* m-HfO₂, S substitutional on O neighboring interstitial O, most favourable atomic arrangement for each defect charge: HSE06 hybrid DFT (remark: not checked against measurements) min eig(P_ij), elastic dipole tensor, q = -2, E_F − E_VBM = 0 (positive for expansion) 2.1 eV, P_2 (principal elastic dipole components ordered P_1 ≤ P_2 ≤ P_3, positive = expansive), q = -2, E_F = E_VBM 14.3 eV, largest principal elastic dipole component, q = -2, Fermi level referenced to and set at the VBM (positive sign for lattice dilation) 23.8 eV